Compound, Space group, Functional, Volume [Å³ per atom]
MgIn2Se4 (magnesium indium selenide), "I-42m, no. 121", PET-OMat-S+D3(BJ) (machine-learned potential), 27.8
CaCdSi, "Cmcm, no. 63", HSE06, 23.7
LaAlTa2O8, "Cmmm, no. 65", PBEsol, 12.4
Al4CoNi, "P2/m, no. 10", LDA, 12.5
ZrSnTe, P4/nmm, PBEsol, 23.7
Cs3Cu3As2, "R-3m, no. 166", TM, 28.6
BaHfSb2O8, "P-3m1, no. 164", r2SCAN+D3(BJ)-ATM, 17.7
In3AlP2Sb2, "P3m1, no. 156", r2SCAN+SOC, 28.8